Simulation summary

When an O atom (bonded to 1 In, 2 Ga and 1 Zn at 1.86 to 2.17 Å) in amorphous-phase InGaZnO₄ (quenched structure 8, no defects) is calculated with LAK on r2SCAN geometries (remark: such values missed their lab check; a learned potential made the glass), the quadrupole coupling C_Q of ¹⁷O is 2.53 MHz.

When an inhibitor layer of trichloro(propyl)silane (bound by Si(nPr)Cl3 + H* → SiC3H7Cl2* + HCl) on methylated amorphous SiO₂ with 2.8 Si-CH₃/nm² and 1.4 OH/nm² (model of SiOCH) (simulation cell cross-section 1.45 nm²) is calculated with r2SCAN+rVV10 (remark: this method missed its lab check on layers' densities and losses; another form might fill its gaps; one patch of a glass that a learned potential made; the slab may have a lower form; this layer may not form), the reaction energy per added molecule (from 0 to 0.7 per nm²) is -0.67 eV and the reaction energy per added molecule (from 0.7 to 1.4 per nm²) is 0.66 eV.